Simulation summary

CaSnS2 (space group No. 129) / PET-OMAD-S (machine-learned potential) / E_f -1.33 eV atom⁻¹
Ca2SnSe2S (space group No. 44) / GGA-PBEsol / E_f -1.53 eV atom⁻¹
Zr3Ti6CN2 (space group No. 12) / r²SCAN / E_f -0.92 eV atom⁻¹
Au2InGaS4 (space group I-4) / GGA-PBEsol / E_f -0.34 eV atom⁻¹
LaFeCo2 (space group No. 166) / vdW-DF-cx / E_f 0.07 eV atom⁻¹
Sc3RhNi2 (space group No. 123) / SevenNet-l3i5 (machine-learned potential) / E_f -0.70 eV atom⁻¹
Ag2CuRu (space group No. 119) / WC (remark: doubtful: it includes the strain energy of another functional's geometry) / E_f 0.55 eV atom⁻¹
P8Se3S (space group Cm) / vdW-DF3-opt2 / E_f -0.04 eV atom⁻¹
Sc3TiIr4 (space group P4/mmm) / r²SCAN / E_f -1.07 eV atom⁻¹
HgAsOSe (space group No. 5) / r²SCAN (remark: doubtful: it relaxed to a cell whose proportions differ from the given one's by over 8%) / E_f -0.51 eV atom⁻¹
ordered W0.5Mo0.5S1.75Se0.25 (space group No. 156) / rVV10 / E_f -0.88 eV atom⁻¹
Mo3TiC4 (space group No. 65) / HSE / E_f -0.18 eV atom⁻¹
AlGa3N2PAs (space group No. 8) / r²SCAN+SOC / E_f -0.40 eV atom⁻¹
RuCuBi2O6 (space group No. 146) / HSE (remark: not the ground state; doubtful) / E_f -0.91 eV atom⁻¹
InB5P3Sb3 (space group No. 156) / HSE / E_f 0.07 eV atom⁻¹
Ga2Sb (space group No. 194) / GGA-PBEsol / E_f 0.05 eV atom⁻¹